According to a mean-field microkinetic model on r²SCAN+rVV10//rev-vdW-DF2 (worse than guessing on published processes), Ru thermal ALD on Ru(0001) with Ru(PF3)5 as the precursor and O2 as the co-reactant (doses: 10 Pa for 2 s then 100 Pa for 10 s, with 5 s purges) (remark: this model missed its lab check; no growth of Ru, with solid RuO2 favoured; that may be false, as this functional puts deposition too far uphill) has a net number of Ru atoms deposited per unit area per cycle at 100 °C of 0.00 atoms/nm² and a net number of Ru atoms deposited per unit area per cycle at 200 °C of 0.011 atoms/nm².